cubic RhAl3 (Pm-3m) | MACE-MPA-0 (machine-learned potential) | ΔEf -0.51 eV atom⁻¹
InAl2BP4 (P3m1), (11-20) surface, 7.5 Å film | r2SCAN meta-GGA | average nearest-neighbour interatomic distance 2.205 Å | slab thickness between the outermost nuclei 6.761 Å | minimum atomic pair distance r_min 1.892 Å